Computed values

Q: What does r²SCAN+rVV10 give for a free-standing (101) slab of polar orthorhombic (Pca21) HfO₂ with 8 cation layers (polar c axis, coverage of 3 HF per 36 Å² on each face) (remark: not checked against measurements; it may have no barrier to the lower form; only metastable)?
A: The projection of the mid-slab polar displacement onto its bulk direction, normalized by the bulk magnitude is 55 %, the mid-film cation–anion polar displacement (in-plane magnitude) is 0.168 Å and the out-of-plane cation displacement relative to the anions at the slab centre (towards the positive face) is 0.056 Å.

Q: What does HSE06 on r²SCAN geometries give for an O atom (neighbours Ga at 1.89 Å (which has 4 O), In at 2.05 Å (5 O), In at 2.09 Å (6 O); 3.39 Å from the defect) at interstitial H (charge -1; as H on metal; nearest metals Ga at 1.6 Å, Zn at 2.4 Å, Zn at 2.4 Å, Zn at 2.8 Å and In at 3.0 Å) in amorphous InGaZnO₄ with a low mass density of 5.24 g cm⁻³ (remark: such values missed their lab check; a learned potential made the glass; usually not the lowest form at this charge)?
A: The electric quadrupole coupling constant C_Q of the O-17 nucleus is 5.86 MHz and the EFG asymmetry parameter η is 0.41.

Task: estimate the HSE06 on r²SCAN+rVV10 geometries result for the tetragonal polymorph of HfO₂ (P42/nmc) with cerium replacing 25% of the host cations (zero pressure, one Hf₂₄Ce₈O₆₄ SQS) (remark: the same calculation in r2SCAN+rVV10 missed its lab check; the tetragonal cell is distorted, and is tetragonal only on average).
Answer: energy relative to the polar orthorhombic Pca2_1 phase 17.2 meV per formula unit

Q: What does r²SCAN with half a core hole give for an O atom (neighbours Ga at 1.85 Å (which has 4 O), Zn at 2.01 Å (4 O), Zn at 2.01 Å (5 O), Zn at 2.03 Å (4 O)) in amorphous oxide with a metal composition of In:Ga:Zn = 1:1:4 (no defects, quench #4, broadening = 1 eV, energy calibrated to expt. ZnO peak) (remark: such values missed their lab check; a learned potential made the glass)?
A: The O K-edge onset energy (σ = 0.25 Mb) is 532.61 eV, the centroid energy of the O K-edge absorption spectrum between 528 and 548 eV is 539.02 eV, the position of the 1st of 2 absorption peaks at the O K edge is 535.0 eV and the absorption peak position E_peak at the O K edge (peak 2 of 2) is 537.4 eV.

Q: What does r2SCAN give for a Zn atom (bonded to 4 O at 1.93 to 2.25 Å) in amorphous oxide with a metal composition of In:Ga:Zn = 5:1:6 (non-defective cell, melt-quench realization 2) (remark: such values missed their lab check; a learned potential made the glass)?
A: The C_Q(⁶⁷Zn) is 26.2 MHz and the EFG asymmetry parameter η is 0.10.

Q: What does PW6B95-D3(BJ)//ωB97X-D3(BJ) give for the oxidative addition CuCl(g) + NH₃(g) → CuH(NH₂)Cl(g) (remark: the same calculation in ωB97M-V missed its lab check on activation energies)?
A: The transition-state enthalpy relative to the separated reactants at 298 K for the triplet pathway is 259.9 kJ/mol.

Q: What does transition-state theory on rev-vdW-DF2//r²SCAN+rVV10 (no better than guessing on published processes) give for the initial uptake of MoOF4 after the inhibitor (dimethylamino)trimethylsilane (100 Pa; a full layer wherever it stays) on clean molybdenum (110) versus OH-terminated amorphous SiO₂ (4.1 OH/nm²) (precursor pressure of 10 Pa) (remark: this method missed its lab check on sticking probabilities; first steps on ideal surfaces, not a film's selectivity; one patch of a glass that a learned potential made; the slab has a lower form; this approach missed its lab check on selectivity; uptake on Mo(110) may be too high)?
A: The base-10 logarithm of the uptake rate on Mo(110) relative to SiO₂ at 250 °C is 13.9.

Q: What does RPBE//rev-vdW-DF2 give for C6* (chain) → CCCC* + C2* on Si-terminated CoSi₂(111) (chain-C6: a chain of bare carbon atoms) (remark: not checked against measurements; the surface itself rearranges)?
A: The ΔEr (each adsorbed species calculated separately) is 0.30 eV.

Q: What does RPBE//rev-vdW-DF2 give for CF₃* → CF₂* + F* on Ir(111) (remark: not checked against measurements)?
A: The ΔEr (each adsorbed species calculated separately) is 0.22 eV.

Q: What does HSE06 ΔSCF on r²SCAN geometries give for a random atom in amorphous In-Zn-O with In:Zn = 1:5 (pristine) (remark: not checked against measurements; a learned potential made the glass)?
A: The Zn 2p BE shift vs. the defect-free film's Zn mean (lowest of 4 sites) is -0.21 eV, the Zn 2p chemical shift with respect to the average Zn 2p binding energy in the defect-free film, highest of 4 sites is 0.27 eV and the intersite spread in the chemical shift of the Zn 2p photoelectron binding energy (1σ, 4 sites) is 0.21 eV.

Task: estimate the ωB97M-V//r²SCAN+rVV10 result for the reaction Ga* + 3 F* + HCl(g) → Ga vacancy + GaF2Cl(g) + HF(g) at a top Ga atom (originally bonded to 3 F and 2 O) on fluorinated β-Ga₂O₃(010) with 11.6×10¹⁴ F/cm² (1.37 nm² surface cell) (remark: r2SCAN+rVV10 missed its lab check on which materials etch; the surface is metastable, as it has a lower form).
Answer: net reaction energy per atom removed 4.48 eV

Task: estimate the HSE06 result for a substitutional fluorine impurity (F_O) in amorphous In-Ga-Zn-O of composition In:Ga:Zn = 1:1:2 (on a threefold O site with Ga (1.84, 1.88 Å) and Zn (1.97 Å) neighbors in the defect-free host, Fermi energy at the conduction band edge, with respect to ½F₂ and ½O₂) (remark: a learned potential made the glass; not checked against measurements; one site in one model).
Answer: E_f (q = -1) 1.02 eV

Q: What does PBEsol on r²SCAN geometries give for an iron-for-silicon substitution (Fe_Si) in NiSi [Pnma, No. 62] (remark: not checked against measurements)?
A: The solution energy of Fe relative to bulk Fe and bulk Si is 2.02 eV.

Q: What does HSE06 ΔSCF give for an In atom (bonded to 4 As at 2.61 to 2.62 Å; 7.1 Å into the In0.5Ga0.5As from the interface) in a stack of Al₂O₃ film on the In₀.₅Ga₀.₅As(110) substrate (remark: atoms' shifts narrowly missed their lab check; one small model of the interface; the alloy is an ordered stand-in)?
A: The core-level shift (CLS) of In 3d from its mean binding energy at interior sites of the In₀.₅Ga₀.₅As is 0.03 eV.

Q: What does optB88-vdW//rev-vdW-DF2 give for Co(iPr-amd) adsorbed on Al/Co-terminated CoAl(110) (iPr-amd: N,N'-diisopropylacetamidinate) (remark: the same calculation in rev-vdW-DF2 missed its lab check; the program warned about an electronic state)?
A: The formation energy relative to Co(s), CH₄(g), NH₃(g) and H₂(g) is 5.86 eV.

Task: estimate the r²SCAN+rVV10 result for HfO₂ in the orthorhombic Pbcn structure with 6.25% Si substitution on the cation sublattice (on a (001) polar-phase template at 0% epitaxial strain, in its own energetically favored orientation, one Hf₃₀Si₂O₆₄ quasirandom configuration).
Answer: mean net Bader charge of Si 3.29 e, mean net Bader charge of Hf 2.75 e and mean net Bader charge of O -1.39 e

Q: What does HSE06-D3(BJ)//r²SCAN+rVV10 give for the etch step (*O)3Si(CH3) + HF(g) + H2O(g) → (*O)2SiF(CH3) + *OH + H2O(g) (HF breaking the Si-O back bond, with H2O as the proton's relay) on amorphous SiO₂ with 4.1 × 10¹⁴ Si-CH₃ groups/cm² (surface Si with pre-reaction bonds to O of 1.61, 1.64 and 1.66 Å and to C of 1.84 Å, of which the 1.66 Å one breaks, lateral cell area 1.45 nm²) (remark: r2SCAN+rVV10 missed its lab check on barriers; may include the release of crowding strain; one patch of a glass that a learned potential made; one site of one small amorphous model)?
A: The Ea (from the adsorbed state) is 1.17 eV, the barrier height relative to the separated reactants is 0.09 eV and the reverse barrier from the adsorbed products is 2.31 eV.

Task: estimate the PBEsol ΔSCF on r²SCAN+rVV10 geometries result for a C atom (in C3H9Si; bonded to 3 H and Si; one of 2 alike) of reacted SiMe3Cl (split into C3H9Si (on Al and N) and Cl (on Al)) on bare, unpassivated (101̄0) AlN (surface concentration Γ = 1.08 nm⁻²) (remark: its lab check passed, but had no case like this; other products may be lower).
Answer: C 1s core-electron binding energy (CEBE) from the adsorbate-free substrate's vacuum level on a scale anchored to one measured line 288.86 eV

Task: estimate the LDA result for wurtzite AlN co-doped with Ga (4.17% of cation sites) and La (4.17% of cation sites) (zero pressure, one Al₄₄Ga₂La₂N₄₈ SQS) (remark: the same calculation in r2SCAN+rVV10 missed its lab check).
Answer: optical dielectric constant normal to the c-axis 4.79 and optical dielectric constant along the c-axis 4.96

Task: estimate the LAK on r²SCAN geometries result for an O atom (bonded to 2 In and 2 Zn; 3.56 Å from the defect) at an O vacancy holding one H (charge -1; as H on metal; the missing O was bonded to 2 In and 2 Zn; nearest metals Zn at 1.9 Å, Zn at 2.0 Å, In at 2.2 Å, In at 2.4 Å and Zn at 3.3 Å) in amorphous In-Zn-O with In:Zn = 1:2 (remark: such values missed their lab check; a learned potential made the glass; it may ionize in a larger cell; metals trap two of the electrons, and in HSE06 such forms are almost never as stable as charge +1).
Answer: electric quadrupole coupling constant C_Q of the O-17 nucleus -1.77 MHz

Task: estimate the LAK result for C16 Zr₂Rh (relaxed using the r2SCAN functional) (remark: the lattice has imaginary phonons at 295 K in one or more functionals).
Answer: ballistic conductance per unit area across the (001) plane 0.589 ×10¹⁵ S/m², ballistic conductance per unit area across the (100) plane 0.718 ×10¹⁵ S/m², ballistic conductance per unit area across the (110) plane 0.700 ×10¹⁵ S/m², ballistic conductance per unit area across the (101) plane 0.664 ×10¹⁵ S/m² and ballistic conductance per unit area across the (111) plane 0.687 ×10¹⁵ S/m²

Task: estimate the PBEsol (partly with r²SCAN force constants) + T-matrix and Boltzmann transport result for a molybdenum-for-indium substitution (Mo_In) in bixbyite In₂O₃ (In(C2) site, q = +3, without phonon-carrier scattering, n_def = 1e20 cm⁻³) (remark: the same calculation in r2SCAN missed its lab check on dopants that give free carriers; the defect's scattering is probably a little low).
Answer: κL (300 K, defect IFC perturbation only) 10.2 W/m·K

Task: estimate the rev-vdW-DF2 result for the adsorbed Ta(CH₃OH)N species on the N-terminated (101̄1) facet of ε-phase TaN.
Answer: d_min(Ta–N), adsorbate Ta to surface N 2.18 Å, shortest bond between an Ta atom of the adsorbate and an Ta atom of the surface 2.67 Å, d_min(N–Ta), adsorbate N to surface Ta 2.06 Å, carbon–hydrogen bond length in the adsorbate 1.10 Å, tantalum–oxygen bond length in the adsorbate 2.19 Å and carbon–oxygen bond length in the adsorbate 1.45 Å

Q: What does r²SCAN ΔSCF give for an N atom (bonded to 3 Ti at 2.10 to 2.15 Å and 2 Zr at 2.15 to 2.19 Å; 3.6 Å from the defect's centre; 1.3 Å outside the electrode's outer plane that the polarization points towards) at Al on Ti's site (in the electrode's outer plane that the polarization points towards) in a stack of TiN(111)/o-Hf₀.₅Zr₀.₅O₂/TiN(111) capacitor (remark: atoms' shifts narrowly missed their lab check; one small model of the interface; includes a wider rearrangement of the stack; atoms move off their sites; the stack's own moments are left out)?
A: The N 1s binding energy relative to the Fermi level, calibrated to one measured line is 397.11 eV and the ΔBE of N 1s (reference: mean line inside the electrode, defect absent) is 0.04 eV.

Q: What does transition-state theory on HSE06-D3(BJ)//r²SCAN+rVV10 give for the reaction Si-H* + SiMe3(NMe2) → Si-NMe2* + SiHMe3 (SiMe3(NMe2) = (dimethylamino)trimethylsilane) on Si(100)-2×1:H, with a single H on every dimer atom (1.18 nm² supercell, gas pressure 10 Pa) (remark: r2SCAN+rVV10 missed its lab check on sticking probabilities; with estimated vibrations)?
A: The log10(net TOF / s⁻¹) at 150 °C, without competing reactions is -13.1, the log10(net TOF / s⁻¹) at 250 °C, without competing reactions is -11.2, the log10(net TOF / s⁻¹) at 350 °C, without competing reactions is -9.8 and the log10(net TOF / s⁻¹) at 450 °C, without competing reactions is -8.9.

Task: estimate the r²SCAN+rVV10 result for the reaction Si-N + H2 → Si-H + H-N of one molecule with one Si-N bond in amorphous SiOCN containing 11 atomic percent hydrogen (modeled as Si₄₀O₄₀N₁₈C₁₀H₁₄) (one representative 1.71 Å bond, attacked Si coordinated by 1 O and 3 N, leaving N by 3 Si at 117° and 135° to that bond) (remark: the glass is a bond-switching model; the attacked bond doesn't fully break; a higher saddle may lie on the way).
Answer: ZPE of the transition state minus that of the free gas and the empty glass 0.17 eV

Task: estimate the r2SCAN result for wurtzite GaN co-doped with Zn (4.17% of cation sites) and Nb (2.08% of cation sites) (zero pressure, one Ga₄₅Zn₂NbN₄₈ SQS) (remark: the same calculation in r2SCAN+rVV10 missed its lab check).
Answer: optical dielectric constant normal to the c-axis 5.53 and optical dielectric constant along the c-axis 5.73

Q: What does r2SCAN give for Al-substituted wurtzite ZnO (cation-site fraction 12.5%) with compensating cation vacancies (cation-site fraction 6.25%) (zero pressure, one Zn₃₉Al₆O₄₈ SQS) (remark: the same calculation in r2SCAN+rVV10 missed its lab check)?
A: The optical dielectric constant normal to the c-axis is 3.86 and the optical dielectric constant along the c-axis is 3.93.

Q: What does r2SCAN give for the hop of a host Os atom into an adjacent Os vacancy in OsSi [Pm3̄m, No. 221] (2.94 Å hop along (1, 0, 0) in fractional coordinates) (remark: not checked against measurements)?
A: The migration barrier is 4.58 eV.

Q: What does rev-vdW-DF2 give for gaseous Mg(C8H20N2)(hfac)2 (C8H20N2 has SMILES CCN(CC)CCN(C)C) (from the crystal with space group P21/c, 4 formula units per primitive cell, an ordered model of a disordered crystal)?
A: The net dipole moment is 7.64 D, the average Mg–O bond length is 2.053 Å and the average Mg–N bond length is 2.258 Å.

Q: What does harmonic transition-state theory on optB88-vdW//rev-vdW-DF2 give for CH₃CH₂CH₃* → CH₃CH₂CH₂* + H* on Mo(321) (remark: the same calculation in rev-vdW-DF2 missed its lab check on barriers)?
A: The log10 k_fwd (s⁻¹) at 200 °C is 7.9, the log10 k_fwd (s⁻¹) at 300 °C is 8.7, the log10 k_fwd (s⁻¹) at 400 °C is 9.3, the log10 of the reverse rate constant in s⁻¹ at 300 °C, per site at unit coverages is 0.3 and the log10 of the reaction probability per gas-surface collision at 300 °C is -3.0.

Task: estimate the HSE06 on r²SCAN+rVV10 geometries result for polar orthorhombic (Pca21) Hf0.5Zr0.5O2 with Ce on 6.25% of the cation sites ((001) film at -2% biaxial strain, one quasi-random Hf15Zr15Ce2O64 cell, uniform polarization reversal through the tetragonal structure) (remark: not checked against measurements).
Answer: ferroelectric switching energy barrier 47.6 meV per formula unit